First-principles data

At the rev-vdW-DF2 level, the Mo_Cu defect 1.0 Å beneath the Al-terminated (001) surface of θ-CuAl2 shows a height of Mo above the clean surface's top atoms of -0.83 Å, a displacement of Mo from the lattice site of 0.14 Å, a distance from Mo to the nearest Al of 2.56 Å, a distance from Mo to the nearest Cu of 2.65 Å, a Bader charge of Mo of -2.41 e and a largest displacement of a host atom of 0.52 Å.
At the rev-vdW-DF2 level, molybdenum substituted for one ruthenium atom 2.2 Å beneath the CsCl-type RuSi(110) surface terminated by both ruthenium and silicon shows a height of Mo above the clean surface's top atoms of -2.21 Å, a displacement of Mo from the lattice site of 0.00 Å, a distance from Mo to the nearest Si of 2.49 Å, a distance from Mo to the nearest Ru of 2.95 Å, a Bader charge of Mo of 0.03 e and a largest displacement of a host atom of 0.07 Å.
According to rev-vdW-DF2, a single Mo-for-Sc substitution 0.2 Å under the mixed Al–Sc termination of Al3Sc(111) has a height of Mo above the clean surface's top atoms of -0.56 Å, a displacement of Mo from the lattice site of 0.32 Å, a distance from Mo to the nearest Al of 2.61 Å, a Bader charge of Mo of -1.47 e and a largest displacement of a host atom of 0.09 Å.
At the rev-vdW-DF2 level, Mo in place of one Ta atom 1.2 Å below the Si-terminated TaSi2(10-12) surface shows a height of Mo above the clean surface's top atoms of -1.32 Å, a displacement of Mo from the lattice site of 0.11 Å, a distance from Mo to the nearest Si of 2.51 Å, a Bader charge of Mo of 0.20 e and a largest displacement of a host atom of 0.07 Å.